- In4GaPSb4 in R3m: PBEsol (remark: without LO-TO splitting) ω_max(Γ) 295 cm^-1
- Cd4ZnS5 in I-4m2, -2.4% biaxial strain in the (001) plane: LDA strain energy 5.174 meV/atom, avg. in-plane stress (+ = tension) -1.484 GPa
- RbAlI4O12 in C2: HSE06 average nearest-neighbor distance at the 4-coordinate Al site 1.901 angstrom
- C4H16Cl6N2Pt in Immm, -2.4% strain along [100], no Poisson relaxation: HSE06+D3(BJ) computed direct gap Eg,dir 3.518 eV
- Sr2NbO4 in I4/mmm: MACE-MPA-0 (machine-learned potential) Voigt–Reuss–Hill shear modulus 50.97 GPa, E_Hill 133.6 GPa, elastic constant C11 226.7 GPa, elastic constant C12 45.35 GPa, elastic constant C13 78.87 GPa, elastic constant C33 201.0 GPa
- YCoGa5 in P4/mmm, +2.25% (001) biaxial strain, out-of-plane dimension fixed: MACE-MPA-0 (machine-learned potential) strain energy 10.50 meV/atom, avg. in-plane stress (+ = tension) 4.026 GPa
- B3 BeS, (001) in-plane biaxial strain of -1%: RS-DDH computed direct gap Eg,dir 7.087 eV
- Ni in Fm-3m, +1.5% uniaxial strain along [111]: TPSS magnetic moment 0.65 Bohr magnetons per atom [lab value: unstrained Ni (fcc, Fm-3m): saturation moment per atom 0.61 μB (0 K)]
- Mg2Ga2Te2Se3 in P-3m1: SevenNet-l3i5+D3(BJ) (machine-learned potential) Voigt–Reuss–Hill shear modulus 10.65 GPa, E_Hill 28.93 GPa, elastic constant C11 55.29 GPa, elastic constant C12 32.07 GPa, elastic constant C13 18.26 GPa, elastic constant C33 57.77 GPa
- BeCuGaSe3 in Cc, +0.5% biaxial strain in the (001) plane: GLLB-SC me* 0.16 m_e
- SnTeS4 in P-1: rev-vdW-DF2 direction-averaged hole mass mh (harmonic mean) 0.928 m_e
- PdSb in Cmcm: LDA near-Fermi-level density of states (DOS, window half-width ≈ 0.4 eV) 0.463 states/eV per atom
- Hf3Ni2Si3Ge in Cm: r2SCAN average volume per atom 15.1 Å³ per atom
- NdBiSbO4Cl in I4/mmm: PBEsol+SOC near-Fermi-level density of states (DOS, window half-width ≈ 0.4 eV) 0.622 states/eV per atom, maximum atom-resolved spin moment 2.732 μB, largest orbital moment magnitude on any atom 1.843 μB
- Mg2Sc3AlO8 in R-3m: r2SCAN (remark: doubtful) direction-averaged hole mass mh (harmonic mean) 1.189 m_e
- Ag12In3Sn in P4/mmm: TM near-Fermi-level density of states (DOS, window half-width ≈ 0.4 eV) 0.297 states/eV per atom